Simulation summary

| formula | case | method | remark | result |
|---|---|---|---|---|
| amorphous RuO2 film on Ru(0001) bearing 3.8 OH/nm² (model of the native oxide on Ru) | reaction [C4H12NSi]* + Ru(EtCp)2 → EtCp* + [C4H12NSi]Ru(EtCp)* (Ru(EtCp)2 = bis(ethylcyclopentadienyl)ruthenium) at a full inhibitor layer of bis(dimethylamino)dimethylsilane (bound by SiMe2(NMe2)2 + H* → SiC4H12N* + C2H7N; 1.9 per nm²), less one molecule per cell,, 1.57 nm² cell | optB88-vdW//r²SCAN+rVV10 | not checked against measurements; a structure isn't fully relaxed; from a constrained structure, not a true saddle; its electronic state is in doubt; one patch of a glass that a learned potential made | transition-state energy referenced to the reactants at infinite separation 3.83 eV; reaction barrier from the adsorbed state 5.02 eV |
| amorphous SiO2 with 4.1 OH per nm² | reaction O-H* + RuO4 → O-RuO3(OH)* at a full inhibitor layer of (dimethylamino)dimethyl(octyl)silane (bound by SiMe2(nOct)(NMe2) + H* → SiC10H23* + C2H7N; 2.8 per nm²), 1.45 nm² cell | optB88-vdW//r²SCAN+rVV10 | not checked against measurements; an unconfirmed saddle; one patch of a glass that a learned potential made; the slab has a lower form | transition-state energy referenced to the reactants at infinite separation 1.24 eV; reaction barrier from the adsorbed state 1.92 eV; shift of the transition-state energy by the inhibitor, inhibited less uninhibited surface, each at its best site 0.71 eV |